Computed values

compound, system, theory, remark, IR intensity per cell from the dynamic dipole normal to the surface [km/mol]
(101) surface of α-cristobalite SiO2 with 4.9 Q³ silanols/nm², "band of the antisymmetric N-H stretch of NH2 bonded to Hf (one mode per cell) at the reacting site after the step O-HfCl3* + NH3 → O-HfCl2(NH2)* + HCl (earlier: HfCl4 binds at O-H and loses Cl as HCl), computational cell 1.6 nm² in area", PBEsol, not checked against measurements; another conformer than in r2SCAN+rVV10; the product may have lower forms, 10